Calculated properties

Compound, Symmetry, Case, Method, Remark, Result
Ga0.933Ir0.067As, "F-43m, #216", randomly substituted solid solution, r²SCAN, -, formation energy -0.39 eV per atom
monoclinic Ag2Zn3F8, "C2/m, #12", "Ag on the Zn site, 4h position, fractional coordinates 0, 0.26, 0.5", r2SCAN with HSE06 band edges, -, unpaired electrons (charge +1) 2; unpaired electrons (charge 0) 1; unpaired electrons (charge -1) 0.00
GdTi0.875Al0.125O3, "Pnma, #62", randomly substituted solid solution, r2SCAN+U, -, formation energy -3.56 eV per atom
Ni3Si0.75Sn0.25, Pm-3m, random alloy, r²SCAN, -, volume 10.9 Å³ per atom
tetragonal YPd2Si2, "I4/mmm, #139", "neutral Si-site vacancy, Si-rich", r²SCAN, -, unrelaxed formation energy 2.38 eV; change of net moment 0.0 μB
(100) monoclinic Cs3SmP2S8 surface, "P21/c, #14", "Cs termination above S, from the bulk band edges", HSE, 4f levels left out, ionization potential 4.94 eV
La3AlO6, Cmc21, "Al on La's site, site 8b at 0.19 0.39 0.04", r2SCAN with HSE06 band edges, -, unpaired electrons (charge +2) 0.00; unpaired electrons (charge 0) 0.00; unpaired electrons (charge -1) 1; unpaired electrons (charge -2) 0.00
3C-silicon carbide, -, "C-vacancy-assisted migration of C-site N, +1 charge state", HSE, this method missed its lab check, migration barrier (in all three dimensions) 4.04 eV